Simulation summary

With optB88-vdW//r2SCAN+rVV10, we obtain for the reaction MoCl5 → MoCl4* + Cl* at a full inhibitor layer of pentanenitrile (bound by BuCN → C5H8N* + ½ H2; 2.7 per nm²), less one molecule per cell, on bare W(110) (1.48 nm² cell) (remark: not checked against measurements; from a constrained structure, not a true saddle) a transition-state energy (relative to the separated reactants) of -4.53 eV and a shift of the transition-state energy by the inhibitor (inhibited less uninhibited surface, each at its best site) of 1.47 eV.
With LAK on r2SCAN geometries, we obtain for an In atom (bonded to 6 O; 3.51 Å from the defect) at interstitial H (charge -1; as a hydroxyl; nearest metals Ga at 2.5 Å, In at 2.6 Å, In at 2.8 Å, In at 2.9 Å and In at 3.0 Å) in amorphous In-Ga oxide (In:Ga = 1:1) (remark: such values missed their lab check, which had only other elements; a learned potential made the glass; metals trap two of the electrons, and in HSE06 such forms are almost never as stable as charge +1; includes a lasting rearrangement of the glass) a quadrupole coupling C_Q of ¹¹⁵In of 157 MHz.